We ran PBE0-D3(BJ) on gaseous [Pb(OEt)2]2 and found that its min. d(Pb-O) (central atom–ligand) is 2.100 Å, its longest Pb-O bond length, centre to ligand is 2.279 Å, its central Pb atomic charge from intrinsic atomic orbitals is 0.97 e, its QTAIM atomic charge q(Pb) at the central atom is 1.30 e and its central atom–central atom distance is 3.652 Å.